Simulation summary

compound	symmetry	case	method	calculated direct band gap [eV]
SiAs2O7	No. 176	-	PBE	2.923
GaAlAs2	No. 8	-1.5% strain applied along the [100] axis	LDA	0.879